formula, symmetry, system, functional, DOS within ~0.2 eV of E_F [states/eV per atom]
ScGa3B3, R3m, on the lattice of GdGa3B3, PBEsol, 0.439